DFT results

trigonal HgInNpI6 (P312) by r²SCAN+U => mean Bader basin volume (Hg) 47.5 Å³, mean Bader basin volume (In) 18.0 Å³, mean Bader basin volume (Np) 23.7 Å³, mean Bader basin volume (I) 51.0 Å³
Zr2Ni2Zn (P4/mbm) by r²SCAN => mean Bader basin volume (Zr) 14.2 Å³, mean Bader basin volume (Ni) 16.9 Å³, mean Bader basin volume (Zn) 17.9 Å³